Compound; Space group; Method; Magnetic moment [μ_B/atom]
sodium thallium oxide (NaTlO); No. 186; r²SCAN; 0.00
K2Ga2Sb2O7; P-3m1; r²SCAN; 0.00
potassium sodium vanadium oxide (KNa2VO4); No. 121; r2SCAN+rVV10; 0.00
Mg2ZrSn; P4/nmm; r2SCAN+rVV10; 0.00